First-principles data

| formula | space group | case | theory | remark | defect formation enthalpy ΔH$_f$ [eV] |
|---|---|---|---|---|---|
| WMo2Ge6 | C2/m | neutral W-on-Ge antisite (next to 5 Ge, 3 Mo and 2 W), 27-atom cell, from the pure elements | PBEsol | - | 2.45 |
| TaW$_2$MoSe$_8$ | Pmm2 | neutral tungsten interstitial, 24-atom host supercell, chemical potentials taken from the elemental phases | optB88-vdW | doubtful: it includes the strain energy of another functional's geometry | 3.15 |
| C15 CaAl$_2$ | - | neutral calcium vacancy, 24-atom simulation cell, Al-rich chemical potentials | LDA | doubtful | 1.14 |
| argutite (GeO$_2$) | - | neutral interstitial fluorine atom, 24-atom simulation cell, Ge-rich chemical potentials | LDA | doubtful: it includes the strain energy of another functional's geometry | 2.38 |
| CuGaSTe | R3m | neutral Cu-on-Ga antisite, 28-atom cell, from the pure elements | PBEsol | - | 0.68 |
| Pb$_4$SnS$_4$Te | Cm | neutral interstitial oxygen atom, 30-atom host supercell, chemical potentials taken from the elemental phases | MACE-MPA-0 (machine-learned potential) | - | -1.20 |
| WSe2 | P63/mmc | neutral Se interstitial, under -1.2% of biaxial strain in the (0001) plane, 24-atom cell, W-rich | LDA | doubtful: it includes the strain energy of another functional's geometry | 4.95 |
| W$_3$MoSi$_8$ | P2/m | neutral tungsten vacancy (site 1 of 2), 24-atom host supercell, chemical potentials taken from the elemental phases | PET-OMat-S (machine-learned potential) | - | 3.58 |
| Ga$_3$AsBi$_2$ | Cm | neutral bismuth antisite on the gallium site (next to 2 As and 2 Bi), 30-atom host supercell, chemical potentials taken from the elemental phases | PBE | doubtful: it includes the strain energy of another functional's geometry | 1.43 |
| ScInN2 | P4/mmm | neutral Sc vacancy, 32-atom cell, from the pure elements | LDA | doubtful: it includes the strain energy of another functional's geometry | 9.25 |
| TiHfCN | P4/mmm | neutral interstitial hydrogen atom, 32-atom host supercell, chemical potentials taken from the elemental phases | PET-OMAD-S (machine-learned potential) | - | 1.23 |
| InGa$_4$Al$_3$Sb$_6$As$_2$ | Pm | neutral aluminum vacancy (next to 2 As and 2 Sb), 32-atom host supercell, chemical potentials taken from the elemental phases | SevenNet-0 (machine-learned potential) | - | 1.60 |
| WP | P-6m2 | neutral phosphorus interstitial, 36-atom simulation cell, P-rich chemical potentials | LAK | doubtful: it includes the strain energy of another functional's geometry | 6.02 |
| Nb2V2CN3 | Imm2 | neutral N vacancy (next to 3 Nb and 3 V), 32-atom cell, from the pure elements | PBEsol | - | 3.48 |
| Si7C | P-4m2 | neutral Si-on-C antisite, 32-atom cell, C-rich | PET-OMAD-S (machine-learned potential) | - | -1.53 |
| SnBiSbTe$_4$ | R3m | neutral antimony antisite on the tellurium site (next to 3 Sb and 3 Sn), 28-atom host supercell, chemical potentials taken from the elemental phases | PET-OMat-S (machine-learned potential) | doubtful: it includes the strain energy of another functional's geometry | 0.74 |
| 1T-TiSe$_2$ | P-3m1 | neutral titanium vacancy, 27-atom simulation cell, Ti-rich chemical potentials | LDA | - | 5.65 |
| φ-AgIn2 | I4/mcm | neutral In vacancy, 24-atom cell, Ag-rich | r²SCAN | doubtful: it includes the strain energy of another functional's geometry | 0.74 |
| 3R-CaSi2 | R-3m | neutral Ca vacancy, 48-atom cell, Si-rich | SevenNet-0 (machine-learned potential) | - | 1.06 |
| perovskite KMgF$_3$ | Pm-3m | neutral fluorine vacancy, 40-atom host supercell, chemical potentials taken from the elemental phases | SevenNet-l3i5 (machine-learned potential) | - | 5.68 |
| wurtzite ZnTe | P63mc | neutral Te vacancy, 36-atom cell, Te-rich | MACE-MPA-0 (machine-learned potential) | - | 3.09 |
| Ga3Al3N5P | P3m1 | neutral Ga vacancy (site 1 of 3), 36-atom cell, from the pure elements | PBEsol | - | 4.08 |
| B2SbAs | R3m | neutral B vacancy (next to 3 As and 1 Sb), 32-atom cell, from the pure elements | SevenNet-l3i5 (machine-learned potential) | - | 0.95 |
| marcasite-type RuSb$_2$ | Pnnm | neutral interstitial nitrogen atom, 24-atom simulation cell, Ru-rich chemical potentials | r²SCAN | doubtful: it includes the strain energy of another functional's geometry | 2.83 |